Calculated properties

SCAN+rVV10 run on Mg6GaSn in P4/mmm, neutral Ga-on-Mg antisite (next to 4 Ga and 8 Mg), 32-atom cell finished: mean density of states in a window of roughly ±0.4 eV centred on EF = 0.370 states/eV per atom
HSE12 run on orthorhombic InSc3O2 in Pmmn finished: mean density of states in a window of roughly ±0.4 eV centred on EF = 0.199 states/eV per atom